compound  space group  system  theory  result
ReB2-type RuB$_2$  -  (10$\bar{1}$0) slab, 5.0 Å slab  DFT-PBEsol  work function 5.07 eV
Zr$_4$RuN$_2$  Cmcm  $\mathrm{Ti_{Zr}}$ (next to 2 N and 2 Ru), substituted fraction x = 1/16  DFT (r2SCAN)  lattice constant a 3.283 Å; lattice constant b 11.14 Å; lattice constant c 11.75 Å; mean distance from the doped site to its 4 nearest neighbours 2.400 Å; change in volume per atom -1.210 %